Crystal	Case	Functional	Remark	10 eV total electron ionisation (EI) cross-section [Å²]	12 eV total electron ionisation (EI) cross-section [Å²]	15 eV total electron ionisation (EI) cross-section [Å²]	20 eV total electron ionisation (EI) cross-section [Å²]	30 eV total electron ionisation (EI) cross-section [Å²]	50 eV total electron ionisation (EI) cross-section [Å²]
gaseous BeBr	name: beryllium monobromide	binary-encounter-Bethe (BEB) theory on G0W0 levels//ωB97X-D3(BJ)	not checked against measurements	0.172	0.589	1.83	3.56	5.44	6.49
gaseous C6H5I	name: iodobenzene	binary-encounter-Bethe (BEB) theory on G0W0 levels//ωB97X-D3(BJ)	not checked against measurements	0.364	1.73	4.26	8.51	14.3	18.6
gaseous AlMe(NMe2)2	name: bis(dimethylamido)(methyl)aluminium	binary-encounter-Bethe (BEB) theory on G0W0 levels//ωB97X-D3(BJ)	not checked against measurements	0.558	1.45	3.74	9.12	16.8	22.8
gaseous Y(NH2)(OEt)2	name: amidodiethoxoyttrium	binary-encounter-Bethe (BEB) theory on G0W0 levels//ωB97X-D3(BJ)	not checked against measurements	0.253	1.41	3.86	8.96	16.1	22.2
gaseous ZnMe(NSi2H6)	name: (disilylamido)(methyl)zinc	binary-encounter-Bethe (BEB) theory on G0W0 levels//ωB97X-D3(BJ)	not checked against measurements	0.0437	0.497	2.52	6.36	11.6	15.5
gaseous TaF3(OH)	name: trifluoro(hydroxo)tantalum	binary-encounter-Bethe (BEB) theory on G0W0 levels//ωB97X-D3(BJ)	not checked against measurements	0.147	0.311	0.644	2.32	5.23	8.15
gaseous BF(NH2)	name: amidofluoroboron	binary-encounter-Bethe (BEB) theory on G0W0 levels//ωB97X-D3(BJ)	not checked against measurements	0.0881	0.277	0.717	1.62	3.32	4.94
gaseous BH2(NMe2)	name: (dimethylamino)borane	binary-encounter-Bethe (BEB) theory on G0W0 levels//ωB97X-D3(BJ)	not checked against measurements	0.00877	0.270	1.17	3.60	7.26	10.2
gaseous CCl2Br	name: bromodichloromethyl radical	binary-encounter-Bethe (BEB) theory on G0W0 levels//ωB97X-D3(BJ)	not checked against measurements	0.123	0.440	2.07	5.10	9.17	12.3
gaseous MoBr(CO)4	name: bromotetracarbonylmolybdenum	binary-encounter-Bethe (BEB) theory on G0W0 levels//ωB97X-D3(BJ)	not checked against measurements	0.549	1.82	3.98	8.12	14.7	20.2